| crystal | system | functional | remark | result |
|---|---|---|---|---|
| Zn0.1875Cd0.5625Mg0.25S0.9375Te0.0625/CdS heterojunction, pseudomorphic on MgS0.8125Te0.1875(001) | - | HSE06 + spin-orbit coupling | - | conduction-band offset (CdS minus Zn0.1875Cd0.5625Mg0.25S0.9375Te0.0625) -0.439 eV; valence-band offset (Zn0.1875Cd0.5625Mg0.25S0.9375Te0.0625 minus CdS) 0.155 eV; calculated band gap E_g of Zn0.1875Cd0.5625Mg0.25S0.9375Te0.0625 2.377 eV; calculated band gap E_g of CdS 2.093 eV |
| hexagonal ZnO(0001)A/orthorhombic Ba3P4(110) interface | - | r2SCAN+rVV10 | - | work of interfacial separation 2.00 J m⁻²; shortest interatomic distance across the interface 2.36 Å; interface dipole 1.48 eV |
| Fd-3m MgAl2O4(110) on F-43m InP(110) | - | r2SCAN+rVV10 | - | work of interfacial separation 1.11 J m⁻²; shortest interatomic distance across the interface 2.16 Å; interface dipole -0.39 eV |
| In(101) contact to 1L-h-BN | - | r2SCAN+rVV10 with HSE06 band edges | - | Schottky barrier to the conduction band 2.513 eV; Schottky barrier to the valence band 3.108 eV |
| anosovite-type Ta3N5(110)/rhombohedral LaAlO3(01-12) interface | - | r2SCAN+rVV10 | - | shortest interatomic distance across the interface 1.95 Å |
| hexagonal WN(10-10)/trigonal La2O3(0001) interface | - | r2SCAN+rVV10 | - | shortest interatomic distance across the interface 1.90 Å; interface dipole 1.15 eV |
| amorphous La0.6Hf0.4O1.7 on Si3Ge | - | DFT-r2SCAN | a learned potential made the glass; this method failed its lab check | gate dielectric density 7.207 g/cc; insulator ε_∞ 4.134 |
| NiSi0.5Ge0.5(010)/Si0.5Ge0.5(001) interface with Te substituted for Ge or Si | 1.62×10¹⁴ per cm² | DFT-r2SCAN | a nearly equal site gives another shift; a lone dopant may differ; an idealized interface; this method failed its lab check | substitutional impurity energy on the germanium site in the bulk region of Si0.5Ge0.5, referenced to the principal interface site 1.24 eV; substitutional impurity energy on the silicon site in the bulk region of Si0.5Ge0.5, referenced to the principal interface site 1.21 eV; relative energy ΔE (substituting for Si in Si0.5Ge0.5 atomic layer 7, main interface site = 0) 1.19 eV; relative energy ΔE at the substitutional Ge site in the third atomic layer of Si0.5Ge0.5 (main interface site taken as zero) 0.54 eV; energy at the Si site in the second atomic layer of Si0.5Ge0.5 relative to the main interface site 0.10 eV; energy at the Ge site in the second atomic layer of Si0.5Ge0.5 relative to the main interface site 0.11 eV |
| rhombohedral GeSb2Te4(0001)/orthorhombic GeSe(001) interface | - | r2SCAN+rVV10 | - | work of interfacial separation 0.26 J m⁻²; shortest interatomic distance across the interface 3.20 Å; interface dipole -0.07 eV |
| In0.9375Al0.0625P/InAs on InP(001) | - | HSE06 + spin-orbit coupling | - | conduction-band offset (InAs minus In0.9375Al0.0625P) -0.558 eV; valence-band offset (In0.9375Al0.0625P minus InAs) -0.607 eV; calculated band gap E_g of In0.9375Al0.0625P 1.483 eV; calculated band gap E_g of InAs 0.319 eV |
| MgSe0.75S0.25/ZnTe0.4375S0.5625 heterojunction, pseudomorphic on InP(001) | - | HSE06 + spin-orbit coupling | - | conduction-band offset (ZnTe0.4375S0.5625 minus MgSe0.75S0.25) -0.183 eV; valence-band offset (MgSe0.75S0.25 minus ZnTe0.4375S0.5625) -1.390 eV; calculated band gap E_g of MgSe0.75S0.25 3.623 eV; calculated band gap E_g of ZnTe0.4375S0.5625 2.049 eV |
| Lu on AlN(0001) | - | r2SCAN with HSE06 band edges | this method failed its lab check | Schottky barrier to the conduction band 2.62 eV; Schottky barrier to the valence band 2.99 eV |
| Bi contact on 6H-SiC(000-1) | - | DFT-r2SCAN | - | energy per unit interface area 1.83 J m⁻² |
| largely disordered ScTc/a-ZrO2 interface, with 7 O/nm² at the interface | - | r2SCAN with HSE06 band edges | a learned potential made the glass; doubtful | Schottky barrier to the valence band 4.308 eV |
| YAu contact on AlN(10-10) | - | DFT-r2SCAN | - | energy per unit interface area 1.54 J m⁻² |
| Au2Bi contact on 3C-SiC(110) | - | DFT-r2SCAN | - | energy per unit interface area 1.88 J m⁻² |